formula, symmetry, system, theory, calculated E_g [eV], measured
Ti3Cu2, "I4/mmm, #139", at 4 GPa, HSEsol, 0.00, -
NbPt, P4/mmm, on the lattice of NbRh, hybrid DFT (HSE06), 0.00, "unstrained NbPt (phase not stated): band gap = 0 eV (a metal, no gap)"
K3InBr4, "I4/mmm, #139", (001) in-plane biaxial strain of +2.4%, r2SCAN+SOC, 2.79, -
HfZrSnSe6, "P312, #149", (0001) in-plane biaxial strain of -1.5%, DFT (LDA), 0.00, -
TaRuP, "F-43m, #216", -, SCAN+rVV10, 0.76, -
ScGaAlN3, "Imm2, #44", at 5 GPa, LMBJ, 2.77, -
MgAu2ZnGa, "P3m1, #156", -, vdW-DF3-opt1, 0.00, -
silver iodide, "Cmme, #67", -, HSE06+D3(BJ), 3.07, AgI (phase not stated): band gap = 2.8 eV (direct)